DFT results

ordered Al0.75In0.25N (space group #8) (-1.5% strain applied along the [010] axis) was studied in PBEsol, where its electron effective mass equals 0.24 electron masses. TlSbO3 (space group #148) was studied in r2SCAN (remark: doubtful), where its electron effective mass equals 0.77 electron masses. Within rev-vdW-DF2, Sn2OF2 (space group #12) (-0.5% equibiaxial strain in (001)) is found to have an electron effective mass of 0.77 electron masses. Within r2SCAN, AlPO4 (space group #82) (-2.25% equibiaxial strain in (001)) is found to have an electron effective mass of 0.55 electron masses. Within PBEsol, Cs3As5O9 (space group P31m) is found to have an electron effective mass of 0.59 electron masses. Within PBEsol+D3(BJ), MgCd2S3 (space group #44) is found to have an electron effective mass of 0.17 electron masses. Within GFN1-xTB (tight binding), 19H-SiC (under biaxial strain of +2.4% in the (0001) plane, other dimensions fixed) is found to have an electron effective mass of 0.64 electron masses. Experimentally, unstrained SiC (phase not stated) has an electron mass of 0.6 m_e. Within LDA, ordered W0.5Mo0.5O2 (space group #8) (under 2 GPa pressure) (remark: doubtful) is found to have an electron effective mass of 0.64 electron masses.